silicon dangling bond with two O back-bonds and one Si back-bond near the SiO$_2$/Si(111) interface, 1.4 Å into the amorphous SiO2 from interface 1, total charge 0, reaction: Si-H → bare Si + H in a nearby bond
functional: HISS + transition-state theory with a kT/h prefactor
remark: one path at one site in one model; the same calculation in HSE06 missed its lab check
log10 k$_f$ (k$_f$ in s⁻¹, ZPE-corrected) at 125 °C: -33.7
log10 k$_f$ (k$_f$ in s⁻¹, ZPE-corrected) at 400 °C: -14.4

ordinary Si–O bond near the interface between the SiO$_2$ film and Si$_{0.75}$Ge$_{0.25}$(001) strained to match Si, 0.6 Å into the Si0.75Ge0.25 from interface 1, total charge 0, reaction: Si-O + HF → Si-F + H-O
functional: HISS + transition-state theory with a kT/h prefactor
remark: one path at one site in one model; not checked against measurements
log10 k$_f$ (k$_f$ in s⁻¹, ZPE-corrected) at 125 °C: -0.2
log10 k$_f$ (k$_f$ in s⁻¹, ZPE-corrected) at 400 °C: 5.4
log10 k$_r$ (s⁻¹, ZPE-corrected, T = 125 °C): 7.6
log10 k$_r$ (s⁻¹, ZPE-corrected, T = 400 °C): 10.0

regular Si–O bond in the interfacial region of HfO$_2$ on Si(001), 0.1 Å into the Si from interface 2, the lower (001) face of Si against HfO2, total charge 0, reaction: Si-O + H2 → Si-H + H-O
functional: HSE06 + transition-state theory with a kT/h prefactor
remark: one path at one site in one model; not checked against measurements
log10 k$_f$ (k$_f$ in s⁻¹, ZPE-corrected) at 125 °C: -17.2
log10 k$_f$ (k$_f$ in s⁻¹, ZPE-corrected) at 400 °C: -4.7

O vacancy near the interface of Al-doped HfO$_2$/SiO$_2$ on Si(001), 0.8 Å into the amorphous SiO2 from interface 2, the first interface of SiO2 with HfO2, total charge 0, reaction: Si-Si + HF → Si-F + H-Si
functional: r2SCAN+rVV10 + transition-state theory with a kT/h prefactor
remark: one path at one site in one model; may include a change elsewhere in the stack; not checked against measurements
log10 k$_f$ (k$_f$ in s⁻¹, ZPE-corrected) at 125 °C: 3.5
log10 k$_f$ (k$_f$ in s⁻¹, ZPE-corrected) at 400 °C: 7.6
log10 k$_r$ (s⁻¹, ZPE-corrected, T = 125 °C): -15.7
log10 k$_r$ (s⁻¹, ZPE-corrected, T = 400 °C): -3.8

O vacancy in the vicinity of the a-SiO$_2$/a-La$_2$O$_3$ interface, 5.9 Å into the amorphous SiO2 from interface 1, total charge 0, reaction: Si-Si + HF → Si-F + H-Si
functional: r2SCAN+rVV10 + transition-state theory with a kT/h prefactor
remark: one path at one site in one model; an end point may not be fully relaxed; not checked against measurements
log10 k$_f$ (k$_f$ in s⁻¹, ZPE-corrected) at 125 °C: 2.7
log10 k$_f$ (k$_f$ in s⁻¹, ZPE-corrected) at 400 °C: 7.1
log10 k$_r$ (s⁻¹, ZPE-corrected, T = 125 °C): -21.1
log10 k$_r$ (s⁻¹, ZPE-corrected, T = 400 °C): -7.0

O vacancy in the vicinity of the a-HfO$_2$/a-La$_2$O$_3$ interface, 5.7 Å into the amorphous La2O3 from interface 1, total charge +1, reaction: H in the O vacancy → the vacancy + H on a nearby anion
functional: HISS + transition-state theory with a kT/h prefactor
remark: one path at one site in one model; not checked against measurements
log10 k$_f$ (k$_f$ in s⁻¹, ZPE-corrected) at 125 °C: -17.4
log10 k$_f$ (k$_f$ in s⁻¹, ZPE-corrected) at 400 °C: -4.8
log10 k$_r$ (s⁻¹, ZPE-corrected, T = 125 °C): 8.2
log10 k$_r$ (s⁻¹, ZPE-corrected, T = 400 °C): 10.4

an O vacancy near the interface of SiO2 on 4H-SiC(11-20), 0.0 Å into the amorphous SiO2 from interface 1, total charge +1, reaction: Si-H-Si → Si-Si + H on a nearby anion
functional: r2SCAN + transition-state theory with a kT/h prefactor
remark: one path at one site in one model; not checked against measurements
log10 k$_f$ (k$_f$ in s⁻¹, ZPE-corrected) at 125 °C: -8.1
log10 k$_f$ (k$_f$ in s⁻¹, ZPE-corrected) at 400 °C: 0.7
log10 k$_r$ (s⁻¹, ZPE-corrected, T = 125 °C): -6.5
log10 k$_r$ (s⁻¹, ZPE-corrected, T = 400 °C): 1.6

an O vacancy near the interface of amorphous Al2O3 on amorphous SiO2, 1.2 Å into the amorphous Al2O3 from interface 2, total charge +1, reaction: H in the O vacancy → the vacancy + H on a nearby anion
functional: HSE06 + transition-state theory with a kT/h prefactor
remark: one path at one site in one model; may include a change elsewhere in the stack; more than one step, with one saddle converged; not checked against measurements
log10 k$_f$ (k$_f$ in s⁻¹, ZPE-corrected) at 125 °C: -19.0
log10 k$_f$ (k$_f$ in s⁻¹, ZPE-corrected) at 400 °C: -5.7
log10 k$_r$ (s⁻¹, ZPE-corrected, T = 125 °C): -2.2
log10 k$_r$ (s⁻¹, ZPE-corrected, T = 400 °C): 4.2

V_O near the interfaces of SiO$_2$ on polar-terminated Al$_{0.25}$Ga$_{0.75}$N, 5.9 Å into the amorphous SiO2 from interface 1, the metal face, (0001), of Al0.25Ga0.75N against SiO2, total charge 0, reaction: among the atoms of Si-Si + H2, a step that breaks H-H and forms Si-H and Si-H
functional: HSE06 + transition-state theory with a kT/h prefactor
remark: one path at one site in one model; a more direct path may be much lower; may include a change elsewhere in the stack; the reactants have a lower arrangement; not checked against measurements
log10 k$_f$ (k$_f$ in s⁻¹, ZPE-corrected) at 125 °C: -6.5
log10 k$_f$ (k$_f$ in s⁻¹, ZPE-corrected) at 400 °C: 1.7

Ge_db (back-bonded to three O) near the interface of a nitrided GeO$_2$ film on a Ge(001) substrate, 5.1 Å into the amorphous GeO2 from interface 1, total charge 0, reaction: Ge• + HF → Ge-F + H
functional: RPBE + transition-state theory with a kT/h prefactor
remark: one path at one site in one model; the released atom ends up bonded, not free; not checked against measurements
log10 k$_f$ (k$_f$ in s⁻¹, ZPE-corrected) at 125 °C: -6.1
log10 k$_f$ (k$_f$ in s⁻¹, ZPE-corrected) at 400 °C: 1.9
log10 k$_r$ (s⁻¹, ZPE-corrected, T = 125 °C): -5.9
log10 k$_r$ (s⁻¹, ZPE-corrected, T = 400 °C): 2.0

regular O atom near the interface of amorphous SiO$_2$ on β-Ga$_2$O$_3$($\bar{2}$01), 1.4 Å into the amorphous SiO2 from interface 1, total charge +1, reaction: among the atoms of O-H, a step that breaks Ga-O and O-H and forms O-H
functional: HISS + transition-state theory with a kT/h prefactor
remark: one path at one site in one model; a more direct path may be much lower; not checked against measurements
log10 k$_f$ (k$_f$ in s⁻¹, ZPE-corrected) at 125 °C: 6.1
log10 k$_f$ (k$_f$ in s⁻¹, ZPE-corrected) at 400 °C: 9.1